Task: estimate the HISS result for an O vacancy capturing one H in amorphous In-Sn-O (In:Sn = 5:1) (7 sampled electron trap sites, E_F at the CBM) (remark: a learned potential made the glass; not checked against measurements).
Answer: percentage of sites with q = +1 as the lowest-energy charge state 100 %